- CaPdAl<sub>3</sub> [I4mm]: r²SCAN real dielectric function ε<sub>1</sub>(633 nm) -13, ε″(633 nm) 16
- CsK<sub>2</sub>VCl<sub>6</sub> [R3]: r2SCAN+U+rVV10 convex hull distance ΔE<sub>hull</sub> 84 meV atom⁻¹, theoretical density 2.47 g cm⁻³
- Ag<sub>2</sub>SiTe<sub>3</sub> [Cmc2<sub>1</sub>]: r2SCAN+rVV10 bulk modulus B<sub>0</sub> 48 GPa
- Ba<sub>3</sub>Si<sub>2</sub>P<sub>4</sub> [C2/c]: r2SCAN+rVV10 elastic stiffness C44 17.6 GPa, elastic stiffness C55 21.2 GPa, elastic stiffness C66 41.1 GPa, elastic stiffness C15 2.7 GPa, elastic stiffness C25 -2.3 GPa, elastic stiffness C35 5.9 GPa
- LaYTe<sub>2</sub> [R3m]: r2SCAN+rVV10 imaginary part of the interband dielectric function at 3 eV 4.0, imaginary part of the interband dielectric function at 5 eV 9.9
- Y<sub>2</sub>Ni<sub>2</sub>Ga<sub>3</sub> [C2/m]: r²SCAN (remark: metallic, and in good metals electrons carry most of the heat) ratio of bulk modulus to shear modulus 2.22, P-wave velocity V<sub>P</sub> 4.87 km s⁻¹, transverse sound velocity 2.58 km s⁻¹, Debye sound velocity v<sub>D</sub> 2.89 km s⁻¹, Θ<sub>D</sub> 331 K, glass limit of κ<sub>lat</sub> 0.83 W m-1 K-1
- MgInRhO<sub>4</sub> [P4<sub>1</sub>22]: r²SCAN m<sub>e</sub>* 1.00 m0
- SrRh2Zn3 [P6/mmm]: r²SCAN electronic DOS at the Fermi energy 0.22 per eV per atom
- Ba<sub>4</sub>RhAsBr<sub>2</sub> [P2/m]: r2SCAN with spin–orbit coupling valence-band spin splitting 0.00 meV, valence-band spin-splitting constant 0.00 eV Å, CB spin splitting 0.00 meV, conduction-band spin-splitting coefficient α 0.00 eV Å
- Cs<sub>4</sub>Np<sub>3</sub>Si<sub>4</sub>O<sub>17</sub> [C2/m]: r2SCAN+U mean atoms-in-molecules (AIM) charge on Cs 0.89 e, mean atoms-in-molecules (AIM) charge on Np 2.76 e, mean atoms-in-molecules (AIM) charge on Si 3.31 e, mean atoms-in-molecules (AIM) charge on O -1.48 e
- BaMnF<sub>4</sub> [I4<sub>1</sub>/amd]: r2SCAN+U NN Mn–F separation 1.99 Å, NN Ba–F separation 2.63 Å
- Rb<sub>3</sub>AcNb<sub>2</sub>O<sub>8</sub> [P-3m1]: r2SCAN with spin–orbit coupling E<sub>g</sub> (r2SCAN+SOC) 4.85 eV